DFT results

MoTe2 (molybdenum ditelluride) (space group P21/m), at the r2SCAN equilibrium geometry, lattice constants ordered b < a < c
functional: PBEsol + Boltzmann transport with a constant mean free path
remark: not checked against measurements; without dispersion, so weakly bound layers or chains may lie too far apart
transverse orbital magnetoresistance Δρ/ρ (averaged over three axes, with field times mean free path at 100 T nm): 4.9 %
transverse orbital magnetoresistance Δρ/ρ (averaged over three axes, with field times mean free path at 1000 T nm): 150 %
longitudinal orbital magnetoresistance Δρ/ρ (averaged over three axes, with field times mean free path at 100 T nm): 1.4 %
longitudinal orbital magnetoresistance Δρ/ρ (averaged over three axes, with field times mean free path at 1000 T nm): 18 %

Al2La2I (space group P63/mmc), at the r2SCAN equilibrium geometry
functional: r²SCAN + Boltzmann transport with a constant mean free path
remark: not checked against measurements; without dispersion, so weakly bound layers or chains may lie too far apart
transverse orbital magnetoresistance Δρ/ρ (averaged over three axes, with field times mean free path at 100 T nm): 0.53 %
transverse orbital magnetoresistance Δρ/ρ (averaged over three axes, with field times mean free path at 1000 T nm): 30 %
longitudinal orbital magnetoresistance Δρ/ρ (averaged over three axes, with field times mean free path at 100 T nm): 0.41 %
longitudinal orbital magnetoresistance Δρ/ρ (averaged over three axes, with field times mean free path at 1000 T nm): 12 %

Ir3Lu5 (space group P63/mcm), at the r2SCAN equilibrium geometry
functional: PBEsol + Boltzmann transport with a constant mean free path
remark: not checked against measurements
transverse orbital magnetoresistance Δρ/ρ (averaged over three axes, with field times mean free path at 100 T nm): 3.4 %
transverse orbital magnetoresistance Δρ/ρ (averaged over three axes, with field times mean free path at 1000 T nm): 76 %
longitudinal orbital magnetoresistance Δρ/ρ (averaged over three axes, with field times mean free path at 100 T nm): 1.9 %
longitudinal orbital magnetoresistance Δρ/ρ (averaged over three axes, with field times mean free path at 1000 T nm): 24 %

Sc4NCl6 (space group Pbam), at the r2SCAN equilibrium geometry, lattice constants ordered c < a < b
functional: r²SCAN + Boltzmann transport with a constant mean free path
remark: not checked against measurements
transverse orbital magnetoresistance Δρ/ρ (averaged over three axes, with field times mean free path at 100 T nm): 1.3 %
transverse orbital magnetoresistance Δρ/ρ (averaged over three axes, with field times mean free path at 1000 T nm): 44 %
longitudinal orbital magnetoresistance Δρ/ρ (averaged over three axes, with field times mean free path at 100 T nm): 1.6 %
longitudinal orbital magnetoresistance Δρ/ρ (averaged over three axes, with field times mean free path at 1000 T nm): 56 %

Tl2Au (space group I4/mcm), at the r2SCAN equilibrium geometry
functional: PBEsol + Boltzmann transport with a constant mean free path
remark: not checked against measurements
transverse orbital magnetoresistance Δρ/ρ (averaged over three axes, with field times mean free path at 100 T nm): 3.2 %
transverse orbital magnetoresistance Δρ/ρ (averaged over three axes, with field times mean free path at 1000 T nm): 78 %
longitudinal orbital magnetoresistance Δρ/ρ (averaged over three axes, with field times mean free path at 100 T nm): 1.4 %
longitudinal orbital magnetoresistance Δρ/ρ (averaged over three axes, with field times mean free path at 1000 T nm): 22 %

Hf6PtAl2 (space group P-62m), r2SCAN structure
functional: PBEsol + Boltzmann transport with a constant mean free path
remark: not checked against measurements
transverse orbital magnetoresistance Δρ/ρ (averaged over three axes, with field times mean free path at 100 T nm): 1.4 %
transverse orbital magnetoresistance Δρ/ρ (averaged over three axes, with field times mean free path at 1000 T nm): 32 %
longitudinal orbital magnetoresistance Δρ/ρ (averaged over three axes, with field times mean free path at 100 T nm): 0.85 %
longitudinal orbital magnetoresistance Δρ/ρ (averaged over three axes, with field times mean free path at 1000 T nm): 17 %

cubic rhenium trioxide, at the r2SCAN equilibrium geometry
functional: r²SCAN + spin-orbit coupling + Boltzmann transport with a constant mean free path
remark: not checked against measurements
transverse orbital magnetoresistance Δρ/ρ (averaged over three axes, with field times mean free path at 100 T nm): 0.23 %
transverse orbital magnetoresistance Δρ/ρ (averaged over three axes, with field times mean free path at 1000 T nm): 11 %
longitudinal orbital magnetoresistance Δρ/ρ (averaged over three axes, with field times mean free path at 100 T nm): 0.030 %
longitudinal orbital magnetoresistance Δρ/ρ (averaged over three axes, with field times mean free path at 1000 T nm): 0.91 %

tungsten aluminum boride MAB phase, at the r2SCAN equilibrium geometry, lattice constants ordered c < a < b
functional: LAK + Boltzmann transport with a constant mean free path
remark: not checked against measurements
transverse orbital magnetoresistance Δρ/ρ (averaged over three axes, with field times mean free path at 100 T nm): 2.8 %
transverse orbital magnetoresistance Δρ/ρ (averaged over three axes, with field times mean free path at 1000 T nm): 73 %
longitudinal orbital magnetoresistance Δρ/ρ (averaged over three axes, with field times mean free path at 100 T nm): 1.3 %
longitudinal orbital magnetoresistance Δρ/ρ (averaged over three axes, with field times mean free path at 1000 T nm): 23 %

Heusler AlHfCu2 (space group Fm-3m), at the r2SCAN equilibrium geometry
functional: HSE06 + Boltzmann transport with a constant mean free path
remark: not checked against measurements
transverse orbital magnetoresistance Δρ/ρ (averaged over three axes, with field times mean free path at 100 T nm): 0.20 %
transverse orbital magnetoresistance Δρ/ρ (averaged over three axes, with field times mean free path at 1000 T nm): 11 %
longitudinal orbital magnetoresistance Δρ/ρ (averaged over three axes, with field times mean free path at 100 T nm): 0.28 %
longitudinal orbital magnetoresistance Δρ/ρ (averaged over three axes, with field times mean free path at 1000 T nm): 14 %

D022 vanadium trialuminide (space group I4/mmm), at the r2SCAN equilibrium geometry
functional: HSE06 + Boltzmann transport with a constant mean free path
remark: not checked against measurements; its Fermi surface is small, so slight doping could change this greatly
transverse orbital magnetoresistance Δρ/ρ (averaged over three axes, with field times mean free path at 100 T nm): 3.4 %
transverse orbital magnetoresistance Δρ/ρ (averaged over three axes, with field times mean free path at 1000 T nm): 120 %
longitudinal orbital magnetoresistance Δρ/ρ (averaged over three axes, with field times mean free path at 100 T nm): 0.77 %
longitudinal orbital magnetoresistance Δρ/ρ (averaged over three axes, with field times mean free path at 1000 T nm): 14 %

ZrAs2 (zirconium diarsenide) (space group Pnma), at the r2SCAN equilibrium geometry, lattice constants ordered b < a < c
functional: LAK + Boltzmann transport with a constant mean free path
remark: not checked against measurements
transverse orbital magnetoresistance Δρ/ρ (averaged over three axes, with field times mean free path at 100 T nm): 4.4 %
transverse orbital magnetoresistance Δρ/ρ (averaged over three axes, with field times mean free path at 1000 T nm): 110 %
longitudinal orbital magnetoresistance Δρ/ρ (averaged over three axes, with field times mean free path at 100 T nm): 1.3 %
longitudinal orbital magnetoresistance Δρ/ρ (averaged over three axes, with field times mean free path at 1000 T nm): 21 %

AuNi3Si6 (space group R-3m), at the r2SCAN equilibrium geometry
functional: LAK + Boltzmann transport with a constant mean free path
remark: not checked against measurements
transverse orbital magnetoresistance Δρ/ρ (averaged over three axes, with field times mean free path at 100 T nm): 1.2 %
transverse orbital magnetoresistance Δρ/ρ (averaged over three axes, with field times mean free path at 1000 T nm): 49 %
longitudinal orbital magnetoresistance Δρ/ρ (averaged over three axes, with field times mean free path at 100 T nm): 1.1 %
longitudinal orbital magnetoresistance Δρ/ρ (averaged over three axes, with field times mean free path at 1000 T nm): 33 %

AlB2-type hafnium diboride, at the r2SCAN equilibrium geometry
functional: HSE06 + Boltzmann transport with a constant mean free path
remark: not checked against measurements
transverse orbital magnetoresistance Δρ/ρ (averaged over three axes, with field times mean free path at 100 T nm): 1.7 %
transverse orbital magnetoresistance Δρ/ρ (averaged over three axes, with field times mean free path at 1000 T nm): 72 %
longitudinal orbital magnetoresistance Δρ/ρ (averaged over three axes, with field times mean free path at 100 T nm): 1.4 %
longitudinal orbital magnetoresistance Δρ/ρ (averaged over three axes, with field times mean free path at 1000 T nm): 42 %

Sr (strontium) (space group Im-3m), at the r2SCAN equilibrium geometry
functional: LAK + Boltzmann transport with a constant mean free path
remark: not checked against measurements
transverse orbital magnetoresistance Δρ/ρ (averaged over three axes, with field times mean free path at 100 T nm): 4.0 %
transverse orbital magnetoresistance Δρ/ρ (averaged over three axes, with field times mean free path at 1000 T nm): 87 %
longitudinal orbital magnetoresistance Δρ/ρ (averaged over three axes, with field times mean free path at 100 T nm): 3.4 %
longitudinal orbital magnetoresistance Δρ/ρ (averaged over three axes, with field times mean free path at 1000 T nm): 77 %

Ni2P (dinickel phosphide) (space group P-62m), at the r2SCAN equilibrium geometry
functional: LAK + Boltzmann transport with a constant mean free path
remark: not checked against measurements
transverse orbital magnetoresistance Δρ/ρ (averaged over three axes, with field times mean free path at 100 T nm): 1.7 %
transverse orbital magnetoresistance Δρ/ρ (averaged over three axes, with field times mean free path at 1000 T nm): 47 %
longitudinal orbital magnetoresistance Δρ/ρ (averaged over three axes, with field times mean free path at 100 T nm): 0.84 %
longitudinal orbital magnetoresistance Δρ/ρ (averaged over three axes, with field times mean free path at 1000 T nm): 20 %

NiTaB (space group Cmcm), at the r2SCAN equilibrium geometry, lattice constants ordered c < a < b
functional: LAK + Boltzmann transport with a constant mean free path
remark: not checked against measurements
transverse orbital magnetoresistance Δρ/ρ (averaged over three axes, with field times mean free path at 100 T nm): 1.3 %
transverse orbital magnetoresistance Δρ/ρ (averaged over three axes, with field times mean free path at 1000 T nm): 46 %
longitudinal orbital magnetoresistance Δρ/ρ (averaged over three axes, with field times mean free path at 100 T nm): 0.52 %
longitudinal orbital magnetoresistance Δρ/ρ (averaged over three axes, with field times mean free path at 1000 T nm): 12 %